Simulation summary

- orthorhombic TaMoCuPt in Pmmm: BEEF-vdW E_form -0.15 eV/atom
- trigonal Ta₃C₂ in P3̄m1: hybrid DFT (HSE06) E_form -0.68 eV/atom
- tetragonal Au₂Cu₂SnSb in I4mm: r2SCAN+rVV10 E_form -0.03 eV/atom
- trigonal Ga₅In₃N₆As₂ in P3m1: MACE-MPA-0 (machine-learned potential) E_form -0.11 eV/atom
- Sn2TiTe6 in C2/m: rev-vdW-DF2 E_form -0.33 eV/atom
- orthorhombic Sr₂Au₂AsPO₈ in Amm2: PBEsol+D3(BJ) E_form -1.82 eV/atom
- In4AlP4Bi in Imm2: optB86b-vdW E_form -0.17 eV/atom
- cubic Sc₃PtO in Pm3̄m: DFT-PBEsol E_form -1.78 eV/atom
- rhombohedral Ti₂GeO in R3̄m: hybrid DFT (HSE06) E_form -1.36 eV/atom
- CdGeIn4O8 in R3m: PBEsol+D3(BJ) (remark: doubtful: it includes the strain energy of another functional's geometry) E_form -1.49 eV/atom
- LaSeO3F in P21/m: DFT (LDA) E_form -2.48 eV/atom
- monoclinic HfCl₂IBr in Pc: DFT (LDA) (remark: doubtful: it includes the strain energy of another functional's geometry) E_form -1.76 eV/atom